Crystal, Symmetry, Method, Unit-cell parameter a [Å], b [Å], Lattice parameter c [Å], Theoretical density [g/cc], Average nearest-neighbor distance [Å], β (conventional cell) [°]
SnSiGe2, Pm, DFT-r2SCAN, 6.784, 4.105, 7.133, 4.883, 2.460, 90.02